DFT results

With r²SCAN+rVV10, we obtain for Pmc21 ScAlN2(010) [wurtzite (10-10)] on P21 HfZrO4(001) [ferroelectric hafnia (100)] a work of separation of 2.15 J/m², a shortest distance across of 2.05 Å and an interface dipole of -2.19 eV.

Calculations on I4/mmm SnF4(001) on P-4m2 InGaAs2(001) [zincblende (100)] with r²SCAN+rVV10 with HSE06 band edges yield a valence offset (film less substrate) of -5.37 eV and a conduction offset (film less substrate) of -0.385 eV.

With HSE06 + spin-orbit coupling, we obtain for the interface of In$_{0.5}$Ga$_{0.5}$P with In$_{0.125}$Al$_{0.5}$Ga$_{0.375}$As$_{0.625}$P$_{0.375}$, coherently strained to (001)-oriented GaAs an electron barrier from the first layer into the second of 0.0740 eV, a hole barrier from the first layer into the second of -0.0578 eV, a theoretical first layer's gap of 1.94 eV and a theoretical second layer's gap of 1.96 eV.

With r²SCAN+rVV10, we obtain for a film of R-3m Bi$_4$Te$_3$(10-14) on R-3m Sb$_2$Te$_3$(0001) a work of separation of 0.325 J/m², a shortest distance across of 3.37 Å and an interface dipole of -0.195 eV.

With r²SCAN+rVV10, we obtain for a film of Fm-3m RbBr(100) on P2/c InNbO$_4$(11-1) a work of separation of 0.456 J/m², a shortest distance across of 2.71 Å and an interface dipole of -1.54 eV.

With r²SCAN+rVV10, we obtain for a film of Fm-3m Pt(111) on P2$_1$2$_1$2$_1$ ZnO$_2$H$_2$(001), fit 2 (remark: this method failed a lab check: work of separation) a work of separation of 1.39 J/m².

With r2SCAN, we obtain for the Ti$_5$Ge$_3$–GaAs(001) interface an interface energy of 0.367 J/m².

With r²SCAN+rVV10, we obtain for a film of P4/mbm Hf$_3$Si$_2$(110) on Fm-3m Cu(110), fit 2 a work of separation of 4.10 J/m², a shortest distance across of 2.33 Å and a contact potential of -0.126 eV.